1. trigonal CsRbLi2Mo2O8 in P3: DFT (PBEsol) bulk modulus 24 GPa
2. trigonal HfZrO in P3m1: HSE06 hybrid DFT bulk modulus 183 GPa
3. Zn3PbSe4 in Pm-3m: DFT-LDA bulk modulus 77 GPa
4. trigonal AlSCl in P3m1: r2SCAN+D3(BJ) bulk modulus 29 GPa